DFT results

## hafnon (HfSiO<sub>4</sub>), Al<sub>Si</sub>-V<sub>O</sub> pair, ground-state configuration in each charge state
HSE06 results
remark: not checked against measurements
change in formation energy at a hydrostatic volume change of -1.5% (charge +1, Fermi level at the valence band top): 67 meV
change in formation energy at a hydrostatic volume change of +1.5% (charge +1, Fermi level at the valence band top): -78 meV
change in formation energy at -2% biaxial strain in the (001) plane (charge +1, Fermi level at the valence band top): 64 meV
change in formation energy at +2% biaxial strain in the (001) plane (charge +1, Fermi level at the valence band top): -104 meV
change in formation energy at -1% strain under uniaxial stress along [100] in the most favourable orientation (charge +1, Fermi level at the valence band top): -53 meV
change in formation energy at +1% strain under uniaxial stress along [100] in the most favourable orientation (charge +1, Fermi level at the valence band top): -103 meV

## rutile SnO2 (P42/mnm), Ir on Sn's site, in its lowest form at each charge
HSE06 results
remark: the supercell may bias an open shell's anisotropy; not checked against measurements
change in formation energy at a hydrostatic volume change of -1.5% (charge +2, Fermi level at the valence band top): -94 meV
change in formation energy at a hydrostatic volume change of +1.5% (charge +2, Fermi level at the valence band top): 86 meV
change in formation energy at -2% biaxial strain in the (001) plane (charge +2, Fermi level at the valence band top): -276 meV
change in formation energy at +2% biaxial strain in the (001) plane (charge +2, Fermi level at the valence band top): 199 meV
change in formation energy at -1% strain under uniaxial stress along [100] (charge +2, Fermi level at the valence band top): -31 meV
change in formation energy at +1% strain under uniaxial stress along [100] (charge +2, Fermi level at the valence band top): 20 meV

## cubic Sc<sub>2</sub>O<sub>3</sub> (Ia-3, cubic), Al<sub>Sc</sub>-N<sub>O</sub> pair, ground-state configuration in each charge state
HSE06 results
remark: the supercell may bias an open shell's anisotropy; not checked against measurements
change in formation energy at a hydrostatic volume change of -1.5% (charge +2, Fermi level at the valence band top): -10 meV
change in formation energy at a hydrostatic volume change of +1.5% (charge +2, Fermi level at the valence band top): -1 meV
change in formation energy at -2% biaxial strain in the (001) plane in the most favourable orientation (charge +2, Fermi level at the valence band top): -142 meV
change in formation energy at +2% biaxial strain in the (001) plane in the most favourable orientation (charge +2, Fermi level at the valence band top): 37 meV
change in formation energy at -1% strain under uniaxial stress along [110] in the most favourable orientation (charge +2, Fermi level at the valence band top): -58 meV
change in formation energy at +1% strain under uniaxial stress along [110] in the most favourable orientation (charge +2, Fermi level at the valence band top): -37 meV

## wurtzite GaN (P6<sub>3</sub>mc, hexagonal), Sn<sub>Ga</sub>-F<sub>i</sub> pair, ground-state configuration in each charge state
HSE06 results
remark: not checked against measurements
change in formation energy at a hydrostatic volume change of -1.5% (charge +1, Fermi level at the valence band top): 324 meV
change in formation energy at a hydrostatic volume change of +1.5% (charge +1, Fermi level at the valence band top): -313 meV
change in formation energy at -2% biaxial strain in the (001) plane (charge +1, Fermi level at the valence band top): 543 meV
change in formation energy at +2% biaxial strain in the (001) plane (charge +1, Fermi level at the valence band top): -376 meV
change in formation energy at -1% strain under uniaxial stress along [100] in the most favourable orientation (charge +1, Fermi level at the valence band top): 119 meV
change in formation energy at +1% strain under uniaxial stress along [100] in the most favourable orientation (charge +1, Fermi level at the valence band top): -68 meV

## C-type Y<sub>2</sub>O<sub>3</sub>, Si<sub>Y</sub>-Si<sub>Y</sub> pair, ground-state configuration in each charge state
HSE06 results
remark: not checked against measurements
change in formation energy at a hydrostatic volume change of -1.5% (charge +2, Fermi level at the valence band top): -358 meV
change in formation energy at a hydrostatic volume change of +1.5% (charge +2, Fermi level at the valence band top): 326 meV
change in formation energy at -2% biaxial strain in the (001) plane in the most favourable orientation (charge +2, Fermi level at the valence band top): -674 meV
change in formation energy at +2% biaxial strain in the (001) plane in the most favourable orientation (charge +2, Fermi level at the valence band top): 252 meV
change in formation energy at -1% strain under uniaxial stress along [110] in the most favourable orientation (charge +2, Fermi level at the valence band top): -153 meV
change in formation energy at +1% strain under uniaxial stress along [110] in the most favourable orientation (charge +2, Fermi level at the valence band top): -9 meV

## zinc-blende ZnS, Cl<sub>S</sub>-Na<sub>Zn</sub> pair, ground-state configuration in each charge state
HSE06 results
remark: not checked against measurements
change in formation energy at a hydrostatic volume change of -1.5% (charge 0): 111 meV
change in formation energy at a hydrostatic volume change of +1.5% (charge 0): -111 meV
change in formation energy at -2% biaxial strain in the (001) plane in the most favourable orientation (charge 0): 106 meV
change in formation energy at +2% biaxial strain in the (001) plane in the most favourable orientation (charge 0): -136 meV
change in formation energy at -1% strain under uniaxial stress along [110] in the most favourable orientation (charge 0): 28 meV
change in formation energy at +1% strain under uniaxial stress along [110] in the most favourable orientation (charge 0): -35 meV

## cubic In<sub>2</sub>O<sub>3</sub>, Ga<sub>In</sub>-V<sub>In</sub> pair, ground-state configuration in each charge state
HSE06 results
remark: not checked against measurements
change in formation energy at a hydrostatic volume change of -1.5% (charge -3, Fermi level at the valence band top): 17 meV
change in formation energy at a hydrostatic volume change of +1.5% (charge -3, Fermi level at the valence band top): -39 meV
change in formation energy at -2% biaxial strain in the (001) plane in the most favourable orientation (charge -3, Fermi level at the valence band top): -167 meV
change in formation energy at +2% biaxial strain in the (001) plane in the most favourable orientation (charge -3, Fermi level at the valence band top): -234 meV
change in formation energy at -1% strain under uniaxial stress along [110] in the most favourable orientation (charge -3, Fermi level at the valence band top): -49 meV
change in formation energy at +1% strain under uniaxial stress along [110] in the most favourable orientation (charge -3, Fermi level at the valence band top): -64 meV

## monoclinic ZrO2 (P21/c), Mg on Zr's site next to Ti on Zr's site, in its lowest form at each charge
HSE06 results
remark: the pair may not be bound; the supercell may bias an open shell's anisotropy; not checked against measurements
change in formation energy at a hydrostatic volume change of -1.5% (charge -3, Fermi level at the valence band top): 12 meV
change in formation energy at a hydrostatic volume change of +1.5% (charge -3, Fermi level at the valence band top): 32 meV
change in formation energy at -2% biaxial strain in the (001) plane (charge -3, Fermi level at the valence band top): 237 meV
change in formation energy at +2% biaxial strain in the (001) plane (charge -3, Fermi level at the valence band top): -152 meV
change in formation energy at -1% strain under uniaxial stress along [100] (charge -3, Fermi level at the valence band top): 110 meV
change in formation energy at +1% strain under uniaxial stress along [100] (charge -3, Fermi level at the valence band top): -105 meV